Calculated properties

C interface diffusion at the Rh(111) ∥ TaN(0001) CSL interface (WC-type TaN, N termination), 16:13 coincidence cell, rotation angle 13.9°, TaN strained by 1.5% and 1.5% by RPBE (remark: the same calculation in r2SCAN missed its lab check; an idealized interface) -> energy of the substitutional C above the most stable state of C there 0.00 eV, energy of the interstitial C above the most stable state of C there 0.22 eV
diffusion of carbon in bulk molybdenum by r2SCAN+rVV10 (remark: the same calculation in r2SCAN missed its lab check) -> energy of the substitutional C above the most stable state of C there 1.46 eV, energy of the interstitial C above the most stable state of C there 0.00 eV
C diffusion along the coincidence interface of Ru(0001) with N-terminated WC-type TaN(0001), 16:13 coincidence cell, rotation angle 13.9°, TaN strained by 2.2% and 2.2% by RPBE (remark: the same calculation in r2SCAN missed its lab check; an idealized interface) -> energy of the substitutional C above the most stable state of C there 0.34 eV, energy of the interstitial C above the most stable state of C there 0.00 eV